Calculated properties

crystal, symmetry, system, functional, remark, result
gallium nitride, -, "Mn replacing Ga, net spin 3 μB at charge +1 and 4 μB at charge 0", DD-r²SCAN, such values missed their lab check, "Franck–Condon relaxation energy in charge state +1 after a vertical transition from charge state 0 0.57 eV; Huang-Rhys parameter for charge state +1, from the relaxed geometry of charge state 0 10; effective vibrational energy ħΩ of the charge +1 state along the +1/0 configuration coordinate 49 meV; Franck–Condon relaxation energy in charge state 0 after a vertical transition from charge state +1 0.71 eV; Huang-Rhys parameter for charge state 0, from the relaxed geometry of charge state +1 13; effective vibrational energy ħΩ of the charge 0 state along the +1/0 configuration coordinate 51 meV"
single interstitial K atom in a-La2Si2O7, -, "charge +1, mean over cells", DD-PBE0 on r²SCAN geometries, not checked against measurements; a learned potential made the glass, migration barrier over 10 Å from the lowest-energy site 1.99 eV
amorphous InGaZnO4 of low density (5.24 g/cm³), -, "H atom (neighbours Ga at 1.64 Å (which has 3 O), Ga at 1.80 Å (3 O); nearest O at 2.67 and 2.82 Å) at an O vacancy holding one H (charge +1; as H on metal; the missing O was bonded to 2 Ga and 1 Zn; nearest metals Ga at 1.8 Å, Ga at 1.9 Å, Zn at 2.6 Å, Zn at 3.0 Å and Zn at 3.2 Å)", DFT-r2SCAN, "such values missed their lab check, which had only other elements; a learned potential made the glass", C_Q (e²qQ/h) of ²H 0.064 MHz; η_Q 0.41
a-Ga-Zn-O (cation ratio Ga:Zn = 1:2), -, "Ga atom (neighbours O at 1.81, 1.83, 1.86 and 1.91 Å; nearest metal Zn at 2.91 Å; 3.21 Å from the defect) at interstitial H (charge 0; as H on metal; nearest metals Zn at 1.7 Å, Zn at 1.9 Å, Zn at 2.9 Å, Zn at 3.0 Å and Ga at 3.1 Å)", HSE06 on r²SCAN geometries, a learned potential made the glass; this form is never the stable one in HSE06, N_s↑ − N_s↓ in the atom's PAW sphere -0.002 electrons; p contribution to the atom's net spin in its projector augmented-wave (PAW) sphere -0.002 electrons; d contribution to the atomic spin moment inside the PAW sphere 0.002 electrons
a-In-Zn-O (cation ratio In:Zn = 1:3), -, "Zn atom (bonded to 4 O; 3.93 Å from the defect) at an O vacancy holding one H (charge -1; as H on metal; the missing O was bonded to 1 In and 3 Zn; nearest metals In at 1.4 Å, Zn at 1.8 Å, Zn at 2.1 Å, Zn at 2.7 Å and Zn at 3.3 Å)", LAK on r²SCAN geometries, "such values missed their lab check; a learned potential made the glass; it may ionize in a larger cell; metals trap two of the electrons, and in HSE06 such forms are almost never as stable as charge +1", ⁶⁷Zn quadrupole coupling C_Q (eQV_zz/h) 16.3 MHz
free pair of neutral calcium and selenium atoms, -, "lowest electronic state found, relative to the separate atoms", scalar-relativistic PBE0, not checked against measurements, two-body interaction energy at 2 Å separation -1.266 eV; two-body interaction energy at 2.2 Å separation -2.857 eV
the gas-phase reaction Ir(C5Me5)(cod) → Ir(C5Me5) + cod, -, "cod: 1,5-cyclooctadiene", a collision-limit estimate on PBE0-D3(BJ), not checked against measurements, "log10(k∞,max/s⁻¹) at 200 °C -32.8; log10(k∞,max/s⁻¹) at 300 °C -23.2; log10(k∞,max/s⁻¹) at 400 °C -16.5"
gas-phase reaction YMeCl2 → YCl2 + Me, -, -, ωB97M(2)//PBE0-D3(BJ), not checked against measurements, BDE at 298 K 277.0 kJ/mol
amorphous In-Ga-Zn oxide (In:Ga:Zn = 1:1:4), -, "Zn atom (bonded to 4 O; 3.61 Å from the defect) at interstitial H (charge -1; as a hydroxyl; nearest metals Ga at 2.5 Å, Zn at 2.6 Å, Zn at 2.6 Å, In at 2.6 Å and Zn at 2.7 Å)", HSE06 on r²SCAN geometries, "such values missed their lab check; a learned potential made the glass; it may ionize in a larger cell; metals trap two of the electrons, and in HSE06 such forms are almost never as stable as charge +1", ⁶⁷Zn quadrupole coupling C_Q (eQV_zz/h) 11.2 MHz
gas-phase dissociation SiBr(NMe2)2⁻ → SiBr(NMe2)⁻ + NMe2, -, -, ωB97M-V//ωB97X-D3(BJ), not checked against measurements, ΔE of dissociation at 0 K 3.38 eV
boron nitride, F-43m, "vacant N site, in its lowest form at each charge", DFT-r2SCAN, not checked against measurements, "relaxation volume in charge state +1 with the Fermi level at the valence band maximum -0.7 Å³; relaxation volume at charge +1, Fermi level at the bottom of the conduction band -0.2 Å³; strain derivative of the defect formation energy, dE_f/dε, for biaxial tension in the (001) plane, q = +1, E_F at the VBM 29 meV/%; strain coefficient of the formation energy for uniaxial stress along [110], tension positive, charge state q = +1, E_F = VBM 14 meV/%"
a-HfO2 slab with 6.7 surface OH per nm², -, "reaction C4H9S* + H2 → BuSH + H* at a full inhibitor layer of butanethiol (bound by BuSH + OH* → C4H9S* + H2O; 3.3 per nm²), 1.19 nm² cell", optB88-vdW//r²SCAN+rVV10, r2SCAN+rVV10 missed its lab check on layers' densities and losses; one patch of a glass that a learned potential made, "reaction barrier from the adsorbed state 1.89 eV; ΔE_TS (vs. separated reactants) 1.84 eV; reaction energy from the separated reactants to the adsorbed products 1.67 eV; overall reaction energy, separated reactants to separated products 2.38 eV; by-product desorption energy 0.71 eV"
O adatom on Al(111), -, -, transition-state theory on r²SCAN+rVV10, this method missed its lab check on barriers, site-to-site jump frequency per path along the easiest direction at 25 °C 0.0082 s⁻¹; site-to-site jump frequency per path along the easiest direction at 100 °C 8.7 s⁻¹; site-to-site jump frequency per path along the easiest direction at 250 °C 24000 s⁻¹; site-to-site jump frequency per path along the easiest direction at 400 °C 2e+06 s⁻¹
graphite (0001) substrate, -, "one impact of a neutral 30 eV Ar atom, incident along the normal, aimed at a point 0.1 Å from the highest C atom, on a line that passes 0.10 Å from C at the top and 1.36 Å from C at the top, slab at 0 K, at the moment of the greatest force on the projectile", RPBE on r²SCAN geometries, "not checked against measurements; one trajectory, not a mean", "E_pot − E_pot(slab at rest, projectile at ∞) 15.81 eV"
fluorine-passivated α-Al2O3(0001) with 10.2 fluorine atoms per nm², -, "reaction AlH* + F* + SiH4(g) → AlH2* + SiH3F(g) at a top Al atom (originally bonded to 3 F and 3 O), in a rebuilt form of the surface, 1.37 nm² cell", r²SCAN+rVV10, "not checked against measurements; a state may be metastable; the starting site has a lower form; the surface has many rebuilt forms, and lower ones may exist", reaction energy for uptake of the ligand 1.75 eV
aqueous-phase silicon–nitrogen bond hydrolysis assisted by NH3 in silicon nitride modeled as the Si(OH)3-NHSiH3 cluster, -, "3 further explicit waters, etchant at 1 mol/L, associative path", PBE0-D3(BJ)/SMD//B3LYP-D4, this method missed its lab check; ωB97M-V's Si-N barriers are far below those from measured etch rates, largest free energy barrier at 25 °C measured from the reactants or any preceding minimum 60.3 kJ/mol; log10(k_Eyring/s⁻¹) per bond at 25 °C with 1 mol/L etchant 2.2